{"formula": "monoclinic HfO2", "sg": "P21/c", "case": "Pb on Hf's site, charge +1, spin 1/2, about C1 symmetry", "xc": "r²SCAN on HSE06 geometries", "net spin on all the Hf atoms [electrons]": -0.05, "net spin on all the O atoms [electrons]": 1.05, "net spin on all the Pb atoms [electrons]": 0.00}